Computed values

| compound | space group | case | method | remark | result | experiment |
|---|---|---|---|---|---|---|
| CoSBr | Pmmn | - | GGA-PBE | doubtful: it includes the strain energy of another functional's geometry | formation energy from the elements -0.5 eV per atom | - |
| GaAl5P3As3 | P3m1 | under biaxial strain of +1% in the (0001) plane | r²SCAN | - | cell volume per atom 22 Å³/atom | - |
| 1T-PdSe2 | P-3m1 | under 3 GPa | GGA-PBEsol | - | cell length a 3.727 Å; c-axis lattice parameter 4.619 Å; crystallographic density Dx 7.902 g/cm^3; mean nearest-neighbor separation 2.504 Å; minimum Pd–neighbor distance d_min 2.504 Å | PdSe2 (distorted pyrite-type orthorhombic, Pbca) at ambient pressure: density = 6.77 g/cm³ |
| BaAl2HfO6 | P4/mmm | - | HSE | - | calculated smallest direct gap 4.078 eV | - |
| 2H-Si0.5Ge0.5 | - | - | r²SCAN | - | calculated smallest direct gap 0.661 eV | - |
| ordered Zr0.5Ti0.5Si | Pmc21 | +2% uniaxial deformation along [001] | r²SCAN | - | density of states N(E) averaged over approximately EF ± 0.2 eV 0.288 states/eV per atom; E_strain 3.485 meV/atom; uniaxial stress σ (positive in tension) 3.419 GPa | - |
| rock-salt RbCl | Fm-3m | at 1.5 GPa | r²SCAN | - | calculated smallest direct gap 5.801 eV | RbCl (Fm-3m) at ambient pressure: band gap = 8.3 eV |
| CuGaO2 | Pna21 | -1.5% biaxial strain in the (100) plane, other dimensions held | PET-OMat-S (machine-learned potential) | - | lowest optical phonon frequency at Γ (imaginary shown as negative) 53.57 1/cm | - |